Simulation summary

Ag2 Al2 S1 Te3 [C2, monoclinic], chromium on the aluminum site
functional: r²SCAN+rVV10 with HSE06 band edges
zero phonon line (hole capture at charge -1): 1.20 eV
relaxation energy (hole capture at charge -1): 0.17 eV
mean phonon energy (hole capture at charge -1): 25 meV
lower bound on the Huang Rhys factor (hole capture at charge -1): 6.8
classical barrier to nonradiative capture (hole capture at charge -1): 1.58 eV
emission peak if radiative (hole capture at charge -1): 1.03 eV

Fe2 S1 Se3 [Pm, monoclinic], (001)-oriented surface, Se-terminated, with Fe and Se beneath, from the bulk band edges
functional: HSE06
electron affinity: 3.66 eV

Zn<sub>0.5</sub>Mg<sub>0.5</sub>SiP<sub>2</sub> [I-42d, tetragonal], random-alloy phase
functional: r²SCAN
formation energy: -0.45 eV per atom

Y-Zn-Sn compound YZnSn<sub>2</sub> [P4/nmm, tetragonal], isolated Si solute atom
functional: r²SCAN
remark: it replaces Sn
heat of solution at saturation: 0.29 eV
change of volume: -8.9 Å³ per solute atom

Ge1 O4 Ti1 [Cmmm, orthorhombic], vanadium on the titanium site
functional: r²SCAN with HSE06 band edges
transition level above valence band (+1/0): 1.70 eV
transition level below conduction band (+1/0): 1.19 eV
transition level above valence band (0/-1): 2.39 eV
transition level below conduction band (0/-1): 0.50 eV

B3 O9 Rb1 Zn4 [P2/c, monoclinic], (101)-oriented surface, terminated by 2 O, with Zn and B beneath
functional: r²SCAN
surface energy: 0.84 J/m²

baddeleyite-type HfO<sub>2</sub>, nitrogen on the oxygen site neighboring strontium on the hafnium site
functional: HSE06
remark: the host may rearrange around N_O–Sr_Hf(+4); N_O–Sr_Hf(+4) may not be converged; the host may rearrange around N_O(+6); N_O(+6) may not be converged; the host may rearrange around Sr_Hf(+2)
binding energy (positive if they attract) (Fermi level at the host's own trapped hole's level): 0.59 eV

alpha-Al<sub>2</sub>O<sub>3</sub> [R-3c, rhombohedral], interstitial oxygen
functional: r²SCAN with HSE06 band edges
remark: further charges may be stable
emission width at 300 K (hole capture at charge -2): 0.89 eV

4H-SiC [P63mc], As on Si's site next to F on C's site
functional: HSE06
binding energy (positive if they attract) (Fermi level at the valence band's top): -1.23 eV
binding energy (positive if they attract) (Fermi level at mid-gap): 0.99 eV
binding energy (positive if they attract) (Fermi level at the conduction band's bottom): 2.46 eV
binding energy (positive if they attract) (between neutral defects): 2.58 eV

Sr3Au2 [R-3], neutral Sr vacancy, site 3a at 0 0 0, Sr-rich
functional: r²SCAN
formation energy: 0.72 eV

niobium nickel germanide (NbNiGe) [Pnma, orthorhombic], (001)-oriented surface, Nb-terminated, with Ge beneath
functional: r²SCAN
outer atoms move out from slab middle (Nb): -0.22 Å

monoclinic ZrO<sub>2</sub>, hafnium on the zirconium site neighboring yttrium on the zirconium site
functional: r²SCAN
binding energy (positive if they attract) (Hf_Zr(0) + Y_Zr(-1) → Hf_Zr–Y_Zr(-1)): 0.01 eV

MoP<sub>0.767</sub>C<sub>0.233</sub> [P-6m2, hexagonal], random-alloy phase
functional: r²SCAN
mixing energy: 120.8 meV/atom
interaction parameter: 1.351 eV per shared site
density: 7.54 g/cm³
volume above Vegard's law: 0.8 %

Ba3 C1 F7 O3 Sc1 [Cmcm, orthorhombic], (110)-oriented surface, Ba-terminated, with 3 F beneath, from the bulk band edges
functional: HSE06
ionization energy: 6.61 eV

quartz (SiO<sub>2</sub>) [P3<sub>2</sub>21, trigonal], carbon on the silicon site neighboring a lithium interstitial defect
functional: r²SCAN
remark: C_Si–Li_i can rearrange into a lower defect
transition level above valence band (+1/0): 4.65 eV
transition level above valence band (0/-1): 4.89 eV

Pu-Sn compound PuSn<sub>3</sub> [Pm-3m, cubic], (111)-oriented surface, PuSn<sub>3</sub>-terminated, with PuSn<sub>3</sub> beneath
functional: r²SCAN
work function: 3.88 eV